Task: estimate the HISS result for MgCd5S2Te4 in P3m1.
Answer: Debye characteristic temperature from elastic data 188.1 K